DFT results

Compound & Space group & Method & Minimum center-to-center spacing of two waveguides at a wavelength of 450 nm [nm] \\
\hline
PbBi$_4$Mg$_2$Ti$_3$O$_{15}$ & R3c & MPB, on r²SCAN with the gap of HSE06 & 515 \\